When orthorhombic Mn2AgF5 (No. 44) is calculated with r2SCAN+U, the heat of formation is -2.48 eV per atom.

When rhombohedral PtRaF6 (No. 166) is calculated with r2SCAN+rVV10, the atomic volume is 15.2 Å³/atom.

We ran r2SCAN with independent particles and HSE06's gap on alpha-FeO2H (gap: HSE06, wavelength: 589, thickness: 500) and found that its high-frequency dielectric constant ε∞ in the independent-particle approximation is 4.67.

We ran r2SCAN+rVV10 on cubic Pb2Na2S3 (No. 199) and found that its crystal density is 5.48 g/cc, its energy above the lowest-energy combination of other phases is 18 meV per atom and its cohesive energy is 3.44 eV per atom.

We ran r2SCAN on hexagonal Zr4C3N (No. 194) and found that its net magnetic moment μ is 0.00 Bohr magnetons per atom.

We ran AFQMC on cohesion (against r2SCAN) on α-BeO and found that its AFQMC correction to the cohesive energy is -0.10 eV per atom.

When half-Heusler PtScSb is calculated with r2SCAN, the crystal density is 9.38 g/cc, the energy above the lowest-energy combination of other phases is -271 meV per atom and the cohesive energy is 5.39 eV per atom.

When Fe2GaAl (Fm-3m) is calculated with PBEsol, the maximum local magnetic moment is 0.69 Bohr magnetons, the magnetization is 0.34 T, the magnitude of the spin polarization at the Fermi level is 72 % and the min(E_non-FM) − EFM is 14 meV per magnetic atom.

We ran a fit to the RPA's screening (on r2SCAN's bands) on RaZrS3 (Pm-3m) and found that its inverse screening length μ is 1.26 Å⁻¹.

We ran HSE06 on cubic BaCsSb (No. 216) and found that its computed electronic band gap is 1.46 eV.

We ran RPBE against the same mixture on cubic Ni2MgSb (No. 225) (compare: mixture) and found that its RPBE reaction energy for formation from the competing phases is 82 meV per atom.

When rhombohedral Pt3Rb2O4 (No. 166) is calculated with r2SCAN+rVV10, the atomic volume is 19.2 Å³/atom.